LaNiF5 (lanthanum nickel fluoride) in C2/c, monoclinic by r²SCAN+U → n-type DOS effective mass 22 mₑ, electron effective density of states (Nc) at 300 K 2.6e+21 cm^-3, energy separation to the next conduction band of the same spin 0.18 eV, valence-band hole effective mass 39 mₑ, hole density-of-states effective mass 23 mₑ, effective density of states in the valence band at 300 K 2.8e+21 cm^-3
CaRhO3 (calcium rhodium oxide) in P6322, hexagonal by r2SCAN → T_ord (mean field) 711 K, asymptotic Curie temperature 704 K
Ta5Zn in Cmmm by r2SCAN → tantalum 5d occupation number per atom 4.1, Ta 5d-band center vs. E_F (occupied states) -1.85 eV, zinc 3d occupation number per atom 9.9, Zn 3d-band center vs. E_F (occupied states) -7.20 eV
MgHfZrCu intermetallic in P4mm, tetragonal by r2SCAN → G-modulus 51.1 GPa, modulus of elasticity 127 GPa, Poisson's ratio 0.24, ρ_calc 7.54 g cm⁻³, K 81.2 GPa, universal anisotropic index 0.22
C10H18N4O6 in P-1, triclinic by HSE06 → calculated lowest direct bandgap 5.87 eV, calculated band gap with SOC 5.85 eV
Co3SnTe5 (cobalt tin telluride) in P2/m, monoclinic by r2SCAN → V_zz at the Sn nucleus 17.2 ×10²¹ V/m², electric field gradient asymmetry η at the tin nucleus 0.65
CaIn6Bi2 intermetallic in C2/m, monoclinic by r²SCAN+rVV10 → V_zz at the Ca nucleus 1.36 ×10²¹ V/m², electric field gradient asymmetry η at the calcium nucleus 0.36, absolute value of eQV_zz/h at the calcium nucleus 1.34 MHz, highest Ca NQR frequency 0.283 MHz, V_zz at the Bi nucleus 35.7 ×10²¹ V/m², electric field gradient asymmetry η at the bismuth nucleus 0.44
Y3NiGa10 intermetallic in Pmmm, orthorhombic by r2SCAN → average QTAIM atomic volume of Y 16.9 Å^3, average QTAIM atomic volume of Ni 14.3 Å^3, average QTAIM atomic volume of Ga 19.7 Å^3
RbCaSbBr6 in P312, trigonal by r²SCAN+rVV10 → V_zz at the Rb nucleus -0.38 ×10²¹ V/m², electric field gradient asymmetry η at the rubidium nucleus 0.00, absolute value of eQV_zz/h at the rubidium nucleus 1.21 MHz, highest Rb NQR frequency 0.606 MHz, V_zz at the Ca nucleus 0.176 ×10²¹ V/m², electric field gradient asymmetry η at the calcium nucleus 0.00
Na2W2O7 (sodium tungsten oxide) in Cmce, orthorhombic by r2SCAN → cohesive energy including spin-orbit coupling 5.71 eV per atom
Lu6Cu23 intermetallic in Fm-3m, cubic by r2SCAN → V_zz at the Lu nucleus 7.50 ×10²¹ V/m², electric field gradient asymmetry η at the lutetium nucleus 0.00, absolute value of eQV_zz/h at the lutetium nucleus 633 MHz, highest Lu NQR frequency 136 MHz
C16H16Cl2N2O3 in P-1, triclinic by r²SCAN+rVV10 shifted to the HSE06 gap → static refractive index n(0) 1.84, high-frequency dielectric constant 3.40, index of refraction n for 589 nm light 1.94, long-wavelength birefringence 0.602, optical birefringence at 589 nm 0.770, lowest photon energy with direct absorption coefficient α_dir ≥ 1 μm⁻¹ 3.60 eV
C10H26Cl2MgN6O8 in P-1, triclinic by r²SCAN+rVV10 → shortest H–O distance 0.97 Å, shortest N–H distance 1.01 Å, shortest H–C distance 1.08 Å, shortest C–O distance 1.25 Å, shortest N–C distance 1.34 Å, shortest Mg–O distance 2.03 Å
Mg2PdIn5 in Cmcm by r2SCAN → average volume per atom 22.4 Å³/atom
Mg16GaAl12 intermetallic in I-43m, cubic by r2SCAN → calculated energy gap 0.00 eV
SrPtAuAl2 intermetallic in P4/nmm, tetragonal by r2SCAN → average QTAIM atomic volume of Sr 18.1 Å^3, average QTAIM atomic volume of Pt 37.4 Å^3, average QTAIM atomic volume of Au 29.2 Å^3, average QTAIM atomic volume of Al 9.0 Å^3